Calculations on the Ca_Al–Ca_Al complex in Al1 N1 (charge -1, spin 1/2, about Cs symmetry, nucleus: N with 2 Al at 1.84 Å and 2 Ca at 2.21 to 2.27 Å, with the most spin) with DD-PBE0 on HSE06 geometries yield an isotropic ¹⁴N hfcc of 16.9 MHz, a ¹⁴N anisotropic hyperfine constant b (A∥ = a + 2b) of 36.0 MHz, a ¹⁴N nuclear quadrupole coupling constant of 6.05 MHz and a Voronoi atomic spin population ρ of 0.782 electrons.

Calculations on a Cu atom occupying a B lattice site in B1 N1 in F-43m (charge 0, spin 1, about C2v symmetry, nucleus: N with 4 B at 1.55 to 1.57 Å, 4.02 Å from the atom with the most spin, mean of 4 alike) with DD-PBE0 on HSE06 geometries yield an isotropic ¹⁴N hfcc of 2.26 MHz, a ¹⁴N anisotropic hyperfine constant b (A∥ = a + 2b) of 0.80 MHz, a ¹⁴N nuclear quadrupole coupling constant of -0.15 MHz and a Voronoi atomic spin population ρ of 0.023 electrons.